* delta-Pd₂Al₃: PBEsol density of states within about 0.2 eV of the Fermi level 0.231 states/eV per atom, shear modulus (Hill average) 68.01 GPa, Young's modulus (Hill average) 175.7 GPa, elastic constant C11 223.7 GPa, elastic constant C12 96.93 GPa, elastic constant C13 88.16 GPa
* Pt₃NiSe₈ [R3̄m]: OFR2 (remark: doubtful: it includes the strain energy of another functional's geometry) energy of formation -0.39 eV per atom
* Ni2In [Cmcm]: LDA (remark: doubtful: it includes the strain energy of another functional's geometry) energy relative to the P63/mmc structure -20.86 meV/atom
* RhCo₂Pt₂ [C2/m]: r2SCAN mean distance from the Co site to its 12 nearest neighbours 2.668 Å
* AgLiCdSiSe4 [I-4]: PBEsol elastic constant C13 37.15 GPa, elastic constant C33 55.63 GPa, elastic constant C44 17.51 GPa, Poisson's ratio (Hill average) 0.350, longitudinal speed of sound in a polycrystal 3.668 km/s, transverse speed of sound in a polycrystal 1.763 km/s
* C₅H₇N₁₁O₆ [P1̄], at 1 GPa: r2SCAN+D3(BJ) longest distance from O to its first shell of neighbours 1.262 Å
* URhP₂ [P4/nmm]: PBEsol+SOC density of states within about 0.2 eV of the Fermi level 1.401 states/eV per atom
* CoNi5 [P-62m]: PET-OMat-S (machine-learned potential) energy of formation 0.01 eV per atom
* NaBaCoH₆ [F4̄3m]: PBEsol energy of formation -0.43 eV per atom
* Ti₃HfO [Pm3̄m]: TM density of states within about 0.2 eV of the Fermi level 0.737 states/eV per atom
* PbZn₄S₅ [I4/mmm]: N12 volume 18.2 Å³ per atom
* fcc Ar: rVV10 volume 34.1 Å³ per atom
* CsNaTlBi [R3m]: r2SCAN+D4 calculated smallest direct gap 1.028 eV
* PuIr₂Si₂ [P4/nmm], +2.25% strain applied along the [110] axis: MACE-MPA-0 (machine-learned potential) (remark: not the ground state) energy relative to the unstrained cell 2.623 meV/atom, uniaxial stress, positive in tension 2.105 GPa
* GaAlNAs [Pmm2]: LDA (VWN) density of states within about 0.2 eV of the Fermi level 0.159 states/eV per atom, mean Fermi velocity 3.493 10⁵ m/s
* Sc₅SeO₄ [R3̄m]: r2SCAN bulk modulus 155 GPa